Calculated properties

* the gas-phase reaction [GaH2Cl]2 → 2 GaH2Cl: a collision-limit estimate on ωB97M-V//PBE0-D3(BJ) (remark: not checked against measurements) upper-bound log10 k(p→∞) at 200 °C, with k in s⁻¹ 6.1, upper-bound log10 k(p→∞) at 300 °C, with k in s⁻¹ 8.1, upper-bound log10 k(p→∞) at 400 °C, with k in s⁻¹ 9.5
* gas-phase reaction [AlH2(NH2)]2 → 2 AlH2(NH2): a collision-limit estimate on ωB97M-V//PBE0-D3(BJ) (remark: not checked against measurements) upper-bound log10 k(p→∞) at 200 °C, with k in s⁻¹ -6.3, upper-bound log10 k(p→∞) at 300 °C, with k in s⁻¹ -1.9, upper-bound log10 k(p→∞) at 400 °C, with k in s⁻¹ 1.2
* the gas-phase reaction Hf(allyl)(NMe2)3 → Hf(NMe2)3 + allyl: a collision-limit estimate on ωB97M-V//PBE0-D3(BJ) (remark: not checked against measurements) upper-bound log10 k(p→∞) at 200 °C, with k in s⁻¹ -12.9, upper-bound log10 k(p→∞) at 300 °C, with k in s⁻¹ -7.3, upper-bound log10 k(p→∞) at 400 °C, with k in s⁻¹ -3.4
* gas-phase reaction CrI → Cr + I: a collision-limit estimate on ωB97M-V//PBE0-D3(BJ) (remark: not checked against measurements) upper-bound log10 k(p→∞) at 200 °C, with k in s⁻¹ -13.6, upper-bound log10 k(p→∞) at 300 °C, with k in s⁻¹ -8.8, upper-bound log10 k(p→∞) at 400 °C, with k in s⁻¹ -5.4